DFT results

- Cu2O(100) surface bearing 5.6 bridging OH groups per nm², representing the native oxide of copper, reaction Hf(NEtMe)4 → Hf(NEtMe)3* + NEtMe* (with further changes of bonds; Hf(NEtMe)4 = tetrakis(ethylmethylamido)hafnium), 1.43 nm² cell: r2SCAN+rVV10 (remark: not checked against measurements; other bonds change too) annealed-surface reaction energy, separated reactants to adsorbed products -2.48 eV